Computed values

formula  space group  system  functional  intraband plasma frequency [eV]
LiLuRh2  Fm-3m  wavelength: 633, thickness: 10  PBEsol, from the optical spectrum  4.40
LiAcSb2S  P4/nmm  -  r2SCAN+rVV10, from the optical spectrum  5.54
CaLuC4  I41/amd  -  r2SCAN, from the optical spectrum  4.15
rhombohedral Ti2HgSi2N5  R-3m, No. 166  wavelength: 633, thickness: 10  PBEsol, from the optical spectrum  4.23
tetragonal Au2SrGe2  I4/mmm, No. 139  -  r2SCAN, from the optical spectrum  5.79
hexagonal Au2Ac  P6/mmm, No. 191  -  r2SCAN, from the optical spectrum  5.31
CaYPt2  Fm-3m  -  r2SCAN, from the optical spectrum  6.52
tetragonal Ru2CsAs2  I4/mmm, No. 139  -  r2SCAN, from the optical spectrum  3.03
orthorhombic Ni2Zr3Sc  Fmm2, No. 42  -  r2SCAN, from the optical spectrum  2.80
trigonal NiNbP8  P-31c, No. 163  wavelength: 633, thickness: 10  PBEsol, from the optical spectrum  2.86
hexagonal Ru12Sc2P7  P-6, No. 174  -  r2SCAN, from the optical spectrum  2.03
tetragonal PtCaN  P42/mmc, No. 131  -  r2SCAN+rVV10, from the optical spectrum  4.97
L12 InPt3  -  -  r2SCAN, from the optical spectrum  4.97
BaGa3Sn  I4mm  -  r2SCAN, from the optical spectrum  4.80
ZrRuSi  P-62m  wavelength: 633, thickness: 10  r2SCAN, from the optical spectrum  4.05
hexagonal AlAuLi  P63/mmc, No. 194  -  r2SCAN, from the optical spectrum  7.37
tetragonal Cu2NaS2  P42/m, No. 84  -  r2SCAN+rVV10, from the optical spectrum  2.20
tetragonal InCuPd2  I4/mmm, No. 139  -  r2SCAN, from the optical spectrum  7.07
cubic AlAu2Li  Fm-3m, No. 225  wavelength: 633, thickness: 10  r2SCAN, from the optical spectrum  8.70
Li3MgPt2Ge2  R3m  -  r2SCAN, from the optical spectrum  6.92
tetragonal ThGeS  I4/mmm, No. 139  wavelength: 633, thickness: 10  r2SCAN+rVV10, from the optical spectrum  4.46
rhombohedral ZnPd3Sb8  R-3, No. 148  -  r2SCAN, from the optical spectrum  3.89
orthorhombic WVP2  Imm2, No. 44  wavelength: 633, thickness: 10  PBEsol, from the optical spectrum  4.14
tetragonal In2Mg  I41/amd, No. 141  wavelength: 633, thickness: 10  PBE, from the optical spectrum  7.40
Mo4TcSiB2  I4/mcm  -  r2SCAN, from the optical spectrum  4.59
hexagonal Mg3B2  P63/mmc, No. 194  -  r2SCAN, from the optical spectrum  5.22
tetragonal LiSb2Te  P4/mmm, No. 123  -  r2SCAN+rVV10, from the optical spectrum  9.58
C15 V2Zr  Fd-3m, No. 227  -  r2SCAN, from the optical spectrum  3.39
tetragonal BeCaAs2  I4/mmm, No. 139  -  r2SCAN, from the optical spectrum  4.36
cubic Au2MgY  Fm-3m, No. 225  -  r2SCAN, from the optical spectrum  6.66
Ba5Nb8O18  P4/mmm  -  r2SCAN, from the optical spectrum  3.47
LiMgCd2  I4/mmm  wavelength: 250, thickness: 10  PBE, from the optical spectrum  7.41